Computed values

B2GP-PLYP-D3(BJ)//ωB97X-D3(BJ) gives dissociative electron attachment to gas-phase TaCl(OH) forming OH⁻ and TaCl (remark: not checked against measurements; includes a large, rough spin-orbit shift; a ground state's spin is unsure; spin-contaminated) a thermochemical threshold energy at 0 K of 3.94 eV. r²SCAN-D4//ωB97X-D3(BJ) gives the gas-phase dissociative electron attachment e⁻ + In(tBu)2 → In(tBu) + tBu⁻ (remark: not checked against measurements) a thermochemical threshold energy at 0 K of 0.89 eV. r²SCAN-D4//ωB97X-D3(BJ) predicts that NH<sub>2</sub>⁻ formation via Ga atom loss upon electron attachment to gas-phase Ga(NH<sub>2</sub>) (remark: not checked against measurements) has a thermochemical threshold energy at 0 K of 3.04 eV. PBE0-D3(BJ)//ωB97X-D3(BJ) gives the gas-phase dissociative ionization e⁻ + ReS2 → ReS + S⁺ + 2 e⁻ (remark: not checked against measurements; a ground state's spin is unsure) a thermochemical threshold energy at 0 K of 15.42 eV. B2GP-PLYP-D3(BJ)//ωB97X-D3(BJ) predicts that the formation of the SnF⁺/NH<sub>2</sub>⁻ ion pair in electron collisions with free SnF(NH<sub>2</sub>) molecules (remark: not checked against measurements) has a thermochemical threshold energy at 0 K of 9.91 eV. ωB97M-V//ωB97X-D3(BJ) gives the gas-phase dissociative electron attachment e⁻ + Mo(PF3)4 → Mo(PF3)3⁻ + PF3 (remark: not checked against measurements) a thermochemical threshold energy at 0 K of -0.24 eV. B2GP-PLYP-D3(BJ)//ωB97X-D3(BJ) predicts that the appearance of O⁺ from gaseous AsOBr2 under electron impact (co-products: AsBr2 + 2 e⁻) (remark: not checked against measurements) has a thermochemical threshold energy at 0 K of 16.87 eV. ωB97M-V//ωB97X-D3(BJ) gives the gas-phase dipolar dissociation e⁻ + GaH(NH<sub>3</sub>) → GaH⁻ + NH<sub>3</sub>⁺ + e⁻ (remark: not checked against measurements) a thermochemical threshold energy at 0 K of 10.44 eV. ωB97M-V//ωB97X-D3(BJ) predicts that the gas-phase dissociative ionization e⁻ + Ta(NEt)H3 → Ta(NEt)H2 + H⁺ + 2 e⁻ (remark: not checked against measurements) has a thermochemical threshold energy at 0 K of 16.87 eV. r²SCAN-D4//ωB97X-D3(BJ) predicts that the GeF<sub>2</sub>Cl + Cl⁻ channel of DEA to gaseous GeF<sub>2</sub>Cl<sub>2</sub> (remark: not checked against measurements) has a thermochemical threshold energy at 0 K of 0.28 eV. PBE0-D3(BJ)//ωB97X-D3(BJ) gives the gas-phase dissociative electron attachment e⁻ + AlH2(OtBu) → AlH2 + OtBu⁻ (remark: not checked against measurements) a thermochemical threshold energy at 0 K of 3.07 eV. B2GP-PLYP-D3(BJ)//ωB97X-D3(BJ) predicts that the gas-phase dissociative electron attachment e⁻ + AuMe3(PMe3) → AuMe2(PMe3)⁻ (as loosely held pieces) + CH3 (remark: not checked against measurements) has a thermochemical threshold energy at 0 K of 0.56 eV. CCSD(T)//ωB97X-D3(BJ) gives MoOFCl⁻ formation by electron attachment to gas-phase MoO<sub>2</sub>FCl with loss of a neutral oxygen atom (remark: not checked against measurements; some of this molecule's thresholds have a large triples correction) a thermochemical threshold energy at 0 K of 4.34 eV. B2GP-PLYP-D3(BJ)//ωB97X-D3(BJ) gives the gas-phase ion-pair formation e⁻ + RuMe4 → RuMe3⁺ + CH3⁻ + e⁻ (remark: not checked against measurements) a thermochemical threshold energy at 0 K of 10.08 eV. ωB97M-V//ωB97X-D3(BJ) predicts that the gas-phase dissociative ionization e⁻ + CH2FCHF2 → CH2FCF2⁺ + H + 2 e⁻ (parent molecule: 1,1,2-trifluoroethane) has a thermochemical threshold energy at 0 K of 12.48 eV. ωB97M-V//ωB97X-D3(BJ) predicts that the gas-phase ion-pair formation e⁻ + SiH2(NsBu2) → SiH(NsBu2)⁺ + H⁻ + e⁻ (remark: not checked against measurements) has a thermochemical threshold energy at 0 K of 8.89 eV. CCSD(T)//ωB97X-D3(BJ) predicts that the dipolar dissociation (DD) channel e⁻ + CF3OCHF2 → F⁻ + [CF3OCHF]⁺ + e⁻ (gas phase) (parent molecule: difluoromethyl trifluoromethyl ether) (remark: not checked against measurements) has a thermochemical threshold energy at 0 K of 9.81 eV. CCSD(T)//ωB97X-D3(BJ) predicts that the gas-phase dissociative ionization e⁻ + SeHMe → SeH⁺ + CH3 + 2 e⁻ (remark: not checked against measurements) has a thermochemical threshold energy at 0 K of 12.37 eV. r²SCAN-D4//ωB97X-D3(BJ) predicts that the gas-phase ion-pair dissociation e⁻ + WFCl → WCl⁺ + F⁻ + e⁻ (remark: not checked against measurements; a ground state's spin is unsure) has a thermochemical threshold energy at 0 K of 10.36 eV. r²SCAN-D4//ωB97X-D3(BJ) gives the gas-phase ion-pair formation e⁻ + Hdmap → (CH3)2NCH2C(CH3)OH⁺ (rearranged) + H⁻ + e⁻ (parent molecule: 1-dimethylamino-2-propanol) (remark: not checked against measurements) a thermochemical threshold energy at 0 K of 7.98 eV. B2GP-PLYP-D3(BJ)//ωB97X-D3(BJ) gives the gas-phase dissociative ionization e⁻ + AlH3(OH2) → AlH2(OH2)⁺ + H + 2 e⁻ (remark: not checked against measurements) a thermochemical threshold energy at 0 K of 9.18 eV. B2GP-PLYP-D3(BJ)//ωB97X-D3(BJ) gives the gas-phase dissociative ionization e⁻ + TeH(NEtMe) → TeH + NEtMe⁺ (rearranged) + 2 e⁻ (remark: not checked against measurements) a thermochemical threshold energy at 0 K of 6.82 eV. CCSD(T)//ωB97X-D3(BJ) gives the gas-phase ion-pair formation e⁻ + SiF3(OiPr) → SiF2(OiPr)⁺ + F⁻ + e⁻ (remark: not checked against measurements) a thermochemical threshold energy at 0 K of 11.31 eV. r²SCAN-D4//ωB97X-D3(BJ) predicts that the gas-phase dissociative ionization e⁻ + SnHEt → SnEt + H⁺ + 2 e⁻ (remark: not checked against measurements) has a thermochemical threshold energy at 0 K of 16.15 eV.